Computed values

Hg2MgSeTe2 (space group No. 156) by r2SCAN → lowest optical phonon at the zone centre (negative if imaginary) 17.52 cm⁻¹
RuWCN (space group Pmm2) by LDA → computed band gap 0.00 eV